DFT results

formula, symmetry, system, functional, remark, result
Co4CuAgAl2, Cmmm, "+4.5% biaxial strain in the (001) plane, other dimensions held", r²SCAN, -, mean distance to the closest neighbouring atom 2.599 Å; shortest Al nearest-neighbour distance 2.653 Å; longest center-to-vertex distance in the Al coordination polyhedron 2.753 Å
C1 Si1, "Cmmm, orthorhombic", "under biaxial strain of +1.6% in the (001) plane, other dimensions fixed", PET-OMat-S+D3(BJ) (machine-learned potential), -, E_strain 6.842 meV atom⁻¹; average in-plane stress (tensile positive) 4.550 GPa
Mo1 S1 Se3 Ti1, "P3m1, trigonal", (0001)-plane biaxial strain: +1.6%, HISS, doubtful, theoretical lowest direct band-gap energy E_dir 1.345 eV
Be5 Co1, "F-43m, cubic", -, HSE06, -, electronic density of states near the Fermi level (within about 0.2 eV) 0.311 states/eV per atom
Li2CsI3, P-4m2, at 4 GPa, BEEF-vdW, -, atomic volume 32 A^3/atom
C3 Hf2 Mo2 N1, "Pmmm, orthorhombic", -, BEEF-vdW, -, electronic density of states near the Fermi level (within about 0.2 eV) 0.359 states/eV per atom
Mn4 Pd3 Pt1, "I4/mmm, tetragonal", uniaxially strained by -3.6% along [100], PBEsol, -, net magnetic moment μ 0.0 μ_B/atom
Ga2 N3 Sc1, "Imm2, orthorhombic", -, PBEsol, -, ΔHf -0.9 eV/atom